β-Ga<sub>2</sub>O<sub>3</sub>, oxygen monovacancy (V_O), uncharged defect at a 4-coordinated O site, mean over crystal directions | HSE06 (partly with r2SCAN force constants) + T-matrix and Boltzmann transport (remark: the same calculation in r2SCAN missed its lab check; a lower structure may have been missed; this charge state may not be the stable one) | lattice thermal conductivity at 300 K (1e17 defects/cm³): 16.2 W/(m K) | lattice thermal conductivity at 300 K (1e18 defects/cm³): 16.2 W/(m K) | lattice thermal conductivity at 300 K (1e19 defects/cm³): 15.9 W/(m K) | lattice thermal conductivity at 300 K (1e20 defects/cm³): 13.7 W/(m K) | lattice thermal conductivity at 300 K (1e21 defects/cm³): 8.17 W/(m K)
isolated neutral Sr–I diatomic system, energies in the center-of-mass system, classical scattering by the repulsive branch of the lowest state identified | scalar-relativistic LDA (remark: not checked against measurements) | momentum-transfer cross section (at 100 eV): 5.86 Å² | momentum-transfer cross section (at 300 eV): 3.52 Å² | momentum-transfer cross section (at 1000 eV): 1.88 Å² | momentum-transfer cross section (at 3000 eV): 0.994 Å²
substrate-free brookite-type TiO<sub>2</sub> film ((001) orientation, 5 cation layers), clean slab, indexed to a 9.2 × 5.4 × 5.1 Å bulk cell | r2SCAN+rVV10 (remark: not checked against measurements; these methods wrongly put other TiO2 phases below rutile) | energy relative to the bulk rutile (P42/mnm) phase: 421.7 meV per cation | energy of the crystal that it was cut from relative to the bulk rutile (P42/mnm) phase: -15.8 meV per cation
amorphous InGaZnO<sub>4</sub> cooled from the melt at 3 K/ps, In atom (bonded to 5 O; 3.42 Å from the defect) at an O vacancy (charge +2; the missing O was bonded to 1 In, 1 Ga and 1 Zn; nearest metals Zn at 2.2 Å, Ga at 2.5 Å, In at 2.7 Å, Ga at 3.2 Å and In at 3.4 Å) | HSE06 on r2SCAN geometries (remark: such values missed their lab check, which had only other elements; a learned potential made the glass) | quadrupole coupling C_Q of ¹¹⁵In: -135 MHz
[In(C<sub>2</sub>H<sub>8</sub>N<sub>2</sub>)<sub>2</sub>(H<sub>2</sub>O)<sub>2</sub>]3+ in water, octahedral, singlet, ligand bound by 4 amine N; ligand, in any protonation state: ethylenediamine | B3LYP-D4/C-PCM with no outer waters | shortest bond length from In to the ligand's amine N: 2.252 Å | longest bond length from In to the ligand's amine N: 2.272 Å | bond length from In to water: 2.288 Å
B2 RuGa (Pm-3m, No. 221) | RPBE + Boltzmann transport with electron-phonon scattering (remark: the same calculation in r2SCAN missed its lab check) | phonon-limited resistivity at 295 K: 13.2 μΩ cm | electron mean free path at 295 K, as ρλ over the phonon-limited resistivity: 4.47 nm
OH-terminated α-Al<sub>2</sub>O<sub>3</sub>(0001) with a bridging OH density of 15.3 nm⁻², ordered monolayer of the aminosilane C8H21NSi (O-H* + R-SiMe2(NMe2) → O-SiMe2R* + HNMe2, R = butyl), areal density 2.04 nm⁻², 2-molecule supercell | rev-vdW-DF2 | number of gauche bonds in the tails: 0 per cell | mean number of bonds to the surface: 1 per molecule | mean bond length from the molecule's Si to the surface's O: 1.67 Å
a-HfO<sub>2</sub> with a surface OH coverage of 6.7 per nm², tetrakis(dimethylamido)hafnium adsorbed on a full inhibitor layer of methanethiol (bound by MeSH + OH* → CH3S* + H2O; 3.3 per nm²), 1.19 nm² supercell | r2SCAN+rVV10 (remark: one patch of a glass that a learned potential made) | shortest distance from the molecule's Hf to an inhibitor's S: 3.19 Å | height of the precursor's Hf above the undisturbed layer's top heavy atom: 0.2 Å | net Bader charge of the adsorbed molecule: -0.01 e
gaseous PO, name: phosphorus monoxide | binary-encounter-Bethe (BEB) theory on Hartree-Fock orbitals with an ωB97M-V threshold (remark: not checked against measurements) | electron-impact ionization rate coefficient (Maxwellian electrons, kT = 2 eV): 2e-16 m³/s | electron-impact ionization rate coefficient (Maxwellian electrons, kT = 3 eV): 1.2e-15 m³/s | electron-impact ionization rate coefficient (Maxwellian electrons, kT = 5 eV): 6.7e-15 m³/s | electron-impact ionization rate coefficient (Maxwellian electrons, kT = 10 eV): 3.2e-14 m³/s
HfSiO<sub>4</sub> film on the Si(001) substrate, Si atom (bonded to 1 H at 1.48 Å, 1 O at 1.65 Å and 2 Si at 2.32 Å; 0.7 Å into the Si from the interface) in a stack | HSE06 ΔSCF (remark: atoms' shifts narrowly missed their lab check; one small model of the interface; the frozen core made Si's shifts 12% too large in test molecules) | core-level Si 2p binding-energy shift (relative to the mean line inside the Si): 0.83 eV
unsupported 5-cation-layer ZrO<sub>2</sub> (101) slab cleaved from the tetragonal P42/nmc phase, orientation given for a 3.6 × 3.6 × 5.2 Å bulk cell, each surface carrying 4 adsorbed H<sub>2</sub>O per 45 Å² | one-shot HSE06 on r2SCAN+rVV10 orbitals and geometries (remark: not checked against measurements; sensitive to the arrangement of H; the k-mesh can miss a band edge) | ionisation energy (mean of both faces): 6.66 eV | electron affinity (mean of both faces): 0.94 eV | calculated band gap (counting any surface states): 5.7 eV
Cl/β-Si<sub>3</sub>N<sub>4</sub>(10-10) (3.0 adatoms per nm² on the initially bare surface), 1.32 nm² surface cell | HSE06//r2SCAN+rVV10 (remark: a rebuilt layer, which a real surface needn't reach) | highest occupied level of the slab's upper half (relative to vacuum): -7.12 eV | lowest unoccupied level of the slab's upper half (relative to vacuum): -2.86 eV
gas-phase ligand exchange Hf(N(CH3)2)4 + BH3 → HfH(N(CH3)2)3 + BH2N(CH3)2 | ωB97X-D3(BJ) | Hf-N distance (reacting bond in the first reactant): 2.05 Å | Hf-N Mayer bond order (reacting bond in the first reactant): 1.04 | Hirshfeld charge on the Hf in the first reactant: 0.70 e | B-H distance (reacting bond in the second reactant): 1.20 Å | B-H Mayer bond order (reacting bond in the second reactant): 0.98 | Hirshfeld charge on the B in the second reactant: 0.18 e
bare Ru(0001) slab, (cyclopentadienyl)tris(dimethylamido)hafnium adsorbed on a full inhibitor layer of bis(dimethylamino)dimethylsilane (bound by SiMe2(NMe2)2 → SiC6H17N2* + ½ H2; 1.9 per nm²), less one molecule per cell,, 1.57 nm² supercell | transition-state theory on optB88-vdW//r2SCAN+rVV10 (remark: not checked against measurements; with estimated vibrations) | Arrhenius activation energy of molecular desorption (250 °C): 1.66 eV | log10 of the rate constant of molecular desorption in s⁻¹ (150 °C): 4.0 | log10 of the rate constant of molecular desorption in s⁻¹ (250 °C): 7.8 | log10 of the rate constant of molecular desorption in s⁻¹ (350 °C): 10.4
wurtzite GaN (P6<sub>3</sub>mc, No. 186), V<sub>Ga</sub>–V<sub>N</sub>, charge -1, spin 1/2, about C1 symmetry, nucleus: N with 4 Ga at 1.94 to 1.96 Å, 2.97 Å from the atom with the most spin | r2SCAN on HSE06 geometries | quadrupole coupling eQVzz/h of ¹⁴N: 0.06 MHz | net spin on the atom (in its Voronoi cell): 0.038 electrons
wurtzite ZnO alloyed with Be at 25% of the cation sites, (0001) layer biaxially strained by +3%, one Zn<sub>36</sub>Be<sub>12</sub>O<sub>48</sub> quasirandom cell, no configurational averaging | LDA (remark: not checked against measurements) | electromechanical coupling kt²: 13.1 %
wet-etch reaction in which aqueous OH⁻ breaks the Si-Si bond of silicon modeled as a SiH(OH)<sub>2</sub>-SiH<sub>3</sub> cluster, 3 extra explicit H2O, [etchant] = 1 M, associative pathway | ωB97M-V/SMD//B3LYP-D4 (remark: this method missed its lab check) | electronic energy of the reactant complex relative to the separated reactants: -86.2 kJ/mol | electronic energy of the first transition state relative to the separated reactants (Si-O forms and H transfer): -46.7 kJ/mol | electronic energy of the first intermediate relative to the separated reactants (adduct): -72.1 kJ/mol | electronic energy of the second transition state relative to the separated reactants (Si-Si breaks): -62.8 kJ/mol | electronic energy of the second intermediate relative to the separated reactants (with the bond broken and a new group on the center): -99.0 kJ/mol | electronic energy of the third transition state relative to the separated reactants (H transfer): -83.7 kJ/mol
amorphous Ga-Zn-O with Ga:Zn = 1:1, Zn atom (bonded to 4 O; 3.97 Å from the defect) at interstitial H (charge -1; as a hydroxyl; nearest metals Ga at 2.2 Å, Ga at 2.4 Å, Zn at 2.4 Å, Zn at 2.6 Å and Zn at 2.7 Å) | r²SCAN (remark: such values missed their lab check; a learned potential made the glass; metals trap two of the electrons, and in HSE06 such forms are almost never as stable as charge +1; includes a lasting rearrangement of the glass) | quadrupole coupling C_Q of ⁶⁷Zn: 17.9 MHz | field-gradient asymmetry η: 0.60
the reaction Cu(iPr-amd)* → Cu(CH3CH(CH2)NC(CH3)NCH(CH3)CH3)* + H* on Al-terminated θ-CuAl2(001) precovered with 6.6 CH3 per nm², 1.83 nm² cell, iPr-amd: N,N'-diisopropylacetamidinate | harmonic transition-state theory on RPBE//rev-vdW-DF2 (remark: the surface itself rearranges; the layer rearranges into a higher form than its reference, and a lower one may exist; may be too fast, as any rise to the separated fragments isn't counted) | log10 of the forward rate constant in s⁻¹ (200 °C): -6.5 | log10 of the forward rate constant in s⁻¹ (300 °C): -3.2 | log10 of the forward rate constant in s⁻¹ (400 °C): -0.8 | log10 of the reaction probability per collision from the gas (300 °C, if the layer doesn't block it): -23.0
bond scission of adsorbed CH<sub>2</sub>C(N)CH<sub>2</sub>O that gives CH<sub>2</sub>C(CH<sub>2</sub>)N* and O* on copper (111) | rev-vdW-DF2 | C-O distance in the transition state (breaking bond): 2.22 Å | magnitude of the transition state's imaginary frequency (rigid slab): 264 cm-1 | net Bader charge on the adsorbate in the transition state: -1.64 e | zero-point correction to the forward barrier: -0.09 eV
H/Ge(100)-(2×1) with H-Ge-Ge-H dimers, etch step (*Ge)GeF3 + HCl(g) → *GeH + GeClF3(g) (HCl breaking the last Ge-Ge back bond; once the site has reacted with 2 HF), 1.28 nm² surface cell | r2SCAN+rVV10 (remark: this method missed its lab check on barriers; a better way to the gas may need less; other bonds change too) | overall barrier (largest rise from any state to a later one, desorption included): 1.76 eV
formation of NH<sub>2</sub>* and an adsorbed nitrogen atom from NH<sub>2</sub>N* on nitrogen-terminated ε-TaN(10-11) | harmonic transition-state theory on RPBE//rev-vdW-DF2 | log10 of the forward rate constant in s⁻¹ (200 °C): 9.8 | log10 of the forward rate constant in s⁻¹ (300 °C): 10.4 | log10 of the forward rate constant in s⁻¹ (400 °C): 10.9 | log10 of the backward rate constant in s⁻¹ (300 °C, per site at unit coverages): -9.1
wurtzite Al<sub>0.67</sub>Sc<sub>0.33</sub>N alloyed with Y at 8.33% of the cation sites, (0001) film, -1% epitaxial strain, one Al<sub>28</sub>Sc<sub>16</sub>Y<sub>4</sub>N<sub>48</sub> SQS supercell, single-domain state | r2SCAN+rVV10 (remark: not checked against measurements) | piezoelectric constant e33: 2.28 C/m² | piezoelectric constant e31: -0.73 C/m² | piezoelectric constant e15: -0.36 C/m² | piezoelectric constant e31,f of a clamped film: -2.13 C/m²
bare Mo(110) slab, reaction [C4H7O]* + HfCl4 → Cl* + [C4H7O]HfCl3* at a full inhibitor layer of butanal (bound by butanal → C4H7O* + ½ H2; 5.9 per nm²), 1.54 nm² supercell, gas pressure 10 Pa | transition-state theory on rev-vdW-DF2//r2SCAN+rVV10 (remark: not checked against measurements; a higher saddle may lie on the way; an unconfirmed saddle; with estimated vibrations) | log10 of the rate constant of the reaction from the adsorbed state in s⁻¹ (250 °C): -6.2